When Cd3GeS3Te (space group Amm2) (-3% biaxial strain in the (001) plane) is calculated with GGA-PBEsol, the electron effective mass m* is 0.29 m0.

When La$_{2}$Rh$_{4}$CoBi$_{3}$ (space group P-4m2) is calculated with HSE, the atomic volume is 21.8 A^3/atom.